DFT results

Calculations on Lu incorporated on the In sublattice in indium orthoniobate (InNbO4) in C2/m (1 in 6) with r²SCAN yield a lattice constant a of 13.25 Å, a lattice constant b of 3.901 Å, a lattice constant c of 6.985 Å, a mean distance from the doped site to its 6 nearest neighbours of 2.205 Å and a change in volume per atom of 0.612 %.
With HSE, we obtain for the (100) facet of LaAgGa2Al in I-4m2 (8.5 Å film) a work function of 3.74 eV.
With HSE, we obtain for Zn2ZrF8 in C2/m a volume of 13.1 Å³ per atom.
With HSE, we obtain for Ti substituting for Cr in CrIr3 in Pm-3m (1 in 8) (remark: doubtful: it includes the strain energy of another functional's geometry) a substitution energy of -2.17 eV.
Calculations on the (110) facet of La4Pd2Sn5 in C2/m (4.3 Å film) with r2SCAN+SOC yield a density of states within about 0.2 eV of the Fermi level of 0.812 states/eV per atom.
With r2SCAN+D3(BJ)-ATM, we obtain for the (111) surface of Se in Pm-3m (9.7 Å film) an ionization potential of 6.11 eV. Experimentally, Se (phase not stated) has an ionisation energy of 6 eV (photoemission threshold).
Calculations on a neutral O interstitial in In2Ga3Al3Sb8 in P1 (32-atom cell, from the pure elements) with r2SCAN+D3(BJ)-ATM yield a formation energy of -2.31 eV.
Calculations on purple plague (AuAl2) in Fm-3m with AM05 yield a density of states within about 0.4 eV of the Fermi level of 0.297 states/eV per atom.